| Crystal | Symmetry | Functional | E_form [eV/atom] |
|---|---|---|---|
| Pd3YB | P4mm | r²SCAN | -0.71 |
| Ni2PdGe2 | Immm | r²SCAN | -0.26 |
| Mg5Ag | P-62m | r²SCAN | -0.06 |
| Sr2MnS3 | Pnma | r²SCAN | -2.00 |
| MgTiZnGa | Pmmm | r²SCAN | -0.29 |
| GaRuMnV | P4mm | r²SCAN | -0.34 |
| Ga10FeLa2 | I4/mmm | r²SCAN | -0.46 |
| TiAlCa2O6 | C2/m | r²SCAN | -3.14 |
| Cu3Ni3Ti2 | R32 | r²SCAN | -0.26 |
| TlSeS | C2 | r2SCAN+rVV10 | -0.21 |
| UPdKSe3 | Cmcm | r2SCAN+rVV10 | -1.28 |
| Ti5Co6Cu | Immm | r²SCAN | -0.32 |